ZrTeSe2 (space group Pnma, #62), carriers: both by HSE06 with spin-orbit coupling where it matters, at 300 K -> m*_DOS,e (HSE06) 1.47 m_0, density of states effective mass of holes calculated with the HSE06 hybrid functional 1.09 m_0
PtS (space group P42/mmc) by HSE06 with spin-orbit coupling where it matters, at 300 K -> m*_DOS,e (HSE06) 0.96 m_0
zincblende ZnO by HSE06 with spin-orbit coupling where it matters, at 300 K -> m*_DOS,e (HSE06) 0.25 m_0
CsAgTe (space group C2/m, #12), carriers: both by HSE06 with spin-orbit coupling where it matters, at 300 K -> m*_DOS,e (HSE06) 0.24 m_0, density of states effective mass of holes calculated with the HSE06 hybrid functional 2.02 m_0
In2Te3 (space group Cm, #8), carriers: both by HSE06 with spin-orbit coupling where it matters, at 300 K -> m*_DOS,e (HSE06) 0.50 m_0, density of states effective mass of holes calculated with the HSE06 hybrid functional 1.86 m_0
GaAlSi2As2 (space group Pmn21) by HSE06 with spin-orbit coupling where it matters, at 300 K -> m*_DOS,e (HSE06) 0.85 m_0
Cu2ZnGaSi2P3S3 (space group P2, #3) by HSE06 with spin-orbit coupling where it matters, at 300 K -> m*_DOS,e (HSE06) 0.49 m_0
Ag2MgSiO4 (space group I-4) by HSE -> m*_DOS,e (HSE06) 0.40 m_0, HSE06 Fermi surface complexity factor for electrons 1, minimum eigenvalue of the electron effective mass tensor at the HSE06 level 0.39 m_0, HSE06 electron effective mass along the heaviest direction 0.44 m_0, assured Nv*K* for electrons (HSE06) 1, assured DOS mass md* for electrons from HSE06 0.40 m_0
Al5C3N (space group P6_3/mmc, #194) by HSE06 with spin-orbit coupling where it matters, at 300 K -> m*_DOS,e (HSE06) 0.82 m_0
ZnGaPS (space group P3m1, #156) by HSE06 with spin-orbit coupling where it matters, at 300 K -> m*_DOS,e (HSE06) 2.23 m_0
GaAl2Si2As3 (space group R3m, #160) by HSE06 with spin-orbit coupling where it matters, at 300 K -> m*_DOS,e (HSE06) 1.49 m_0
InSiPS (space group Pmn2_1, #31) by HSE06 with spin-orbit coupling where it matters, at 300 K -> m*_DOS,e (HSE06) 0.71 m_0